At the r²SCAN level, LaB3H12 (Fm-3c) shows a hydrogen 1s occupation number per atom of 0.9 and a H 1s-band center vs. VBM (occupied states) of -1.93 eV.